Computed values

Calculations on an O atom (bonded to 1 In, 1 Ga and 2 Zn at 1.89 to 2.17 Å) in amorphous InGaZnO4 (cooled at 270 K/ps) (defect-free, quenched sample 1) with LAK on r²SCAN geometries (remark: such values missed their lab check; a learned potential made the glass) yield a quadrupole coupling C_Q of ¹⁷O of -2.16 MHz.